DFT results

| Compound | Space group | Functional | net magnetization [μB per atom] |
|---|---|---|---|
| Cs10TaAsS8Cl4 | Imm2 | HSEsol | 0.00 |